Simulation summary

1. 6H-BaFeO3, ruthenium atom occupying an iron lattice site (site 2 of 2), 1 in every 6 substituted: DFT (r2SCAN) lattice constant a 5.653 Å, lattice constant c 13.80 Å, mean distance from the doped site to its 6 nearest neighbours 1.962 Å, change in volume per atom 1.962 %
2. Ti2MoPd intermetallic (P4/mmm, tetragonal), vanadium atom occupying a molybdenum lattice site, 1 in every 8 substituted: DFT (r2SCAN) lattice constant a 3.158 Å, lattice constant c 6.244 Å, mean distance from the doped site to its 8 nearest neighbours 2.688 Å, change in volume per atom -0.351 %
3. TiTa6W (Pm-3): DFT (r2SCAN) lattice constant a 5.232 Å
4. Y5Nb2O12 (yttrium niobium oxide) (C2/m, monoclinic): DFT (r2SCAN) lattice constant a 12.35 Å, lattice constant b 5.862 Å, lattice constant c 7.379 Å, density 5.361 g/cm³, mean distance to the nearest neighbour 2.127 Å, β of the conventional cell 107.5 °